Computed values

Crystal; Theory; Remark; Result
R-3c Al2O3(0001) on P63/mmc MoTe2(0001); r2SCAN+rVV10; -; "work of separation 0.468 J/m²; shortest distance across 2.94 Å; interface dipole 0.278 eV"
orthorhombic TiGe2(111)/c-BN(110), coincidence cell 3; r2SCAN+rVV10 with HSE06 band edges; this method failed a lab check: a barrier's change between two metals on one substrate; "electron barrier 2.29 eV; hole barrier 3.51 eV"